First-principles data

DFT (PBEsol) gives tetragonal Mg$_2$SeTe (I$\bar{4}$2d) (+2.4% biaxial (001) strain at constant perpendicular cell length) an E$_{strained}$ − E$_{unstrained}$ of 8.918 meV/atom and a mean biaxial stress (tension positive) of 1.922 GPa.